Calculated properties

- Cs2NaZnF6 in Fm-3m, at 4 GPa: HSE06 calculated band gap Eg 0.0 eV
- As3Mg2Na4SbZn2 in Fmm2, orthorhombic: GGA-PBEsol (remark: doubtful: the gap is so narrow that the bands may be inverted) electron effective mass 0.03 m0